Crystal, Symmetry, System, Functional, Remark, Result
CNiTi3, No. 63, "(0 0 1) surface plane, no spin", DFT (r2SCAN), -, surface formation energy 2.42 J m-2
MgRu2Si, No. 63, (0 1 0) surface plane, the study of adsorption in HSE06 (starting from r²SCAN's structures), -, HSE06 adsorption energy of CO -2.211 eV
Sr2CdZnS4, I-42m, -, DFT (r2SCAN), -, "m*_DOS,e 0.26 m₀; valence-band DOS effective mass 3.04 m₀; smallest vertical gap to the next band up among states near the conduction band edge 1.19 eV; smallest principal value of the conduction-band effective mass tensor 0.25 m₀; electron effective mass in the heaviest direction 0.30 m₀; energy separation between the CBM and the opposite-spin conduction band edge 0.00 eV"
Li2O9Zr4, No. 165, -, hybrid DFT (HSE06), -, theoretical energy band gap 6.21 eV
CuInS4Sn, No. 82, -, DFT (r2SCAN), -, magnetization M 0.00 μB/atom
Cu2Ge3Hf3, No. 63, (1 3 0) surface plane, RPBE, "on (130), next to Ge and Hf", "E_ads(dissociated N2, adjacent fragments, RPBE) -1.18 eV"
B2Ir2Pr, No. 70, -, DFT (r2SCAN), -, cell volume per atom 15.1 Å³ per atom
Nb2SeTe2, No. 12, (1 0 0) surface plane, r²SCAN+rVV10, -, surface formation energy 0.30 J m-2
normal spinel In2MgS4, -, -, DFT (r2SCAN), -, lowest energy change on exchanging the positions of two dissimilar atoms 0.22 eV
HfF, Fm-3m, -, DFT (r2SCAN), -, ρ 11.40 g/cm3; cohesive energy 4.75 eV per atom; electronic DOS g(EF) 0.647 per eV per atom
DyKS2, No. 194, -, DFT (r2SCAN), -, degree of elongation of the equilibrium particle shape 1.06; flatness of the equilibrium crystal shape 1; fractional area of the dominant set of symmetry-equivalent faces on the Wulff polyhedron 41 %; weighted surface energy γ̄ (Wulff shape) 0.60 J m-2; formation energy of a 5-nanometer particle -2.059 eV per atom; sphericity of the Wulff shape 0.93
Bi16Ni7MoO48, C2/m, -, r²SCAN+U, -, ρ 8.29 g/cm3; E_hull (compound itself excluded from the hull) 43 meV per atom; electronic DOS g(EF) 0.06 per eV per atom